DFT results

Nd-doped m-ZrO2 (P21/c), 6.25 cat% Nd, with 1.56% compensating O vacancies (clamped to the polar phase's (001) plane at 0% biaxial strain, in its own lowest orientation, one quasi-random Zr30Nd2O63 cell) was studied in r2SCAN+rVV10, where its mean BEC of Nd equals 4.17 e, its mean BEC of Zr equals 5.28 e and its mean BEC of O equals -2.64 e.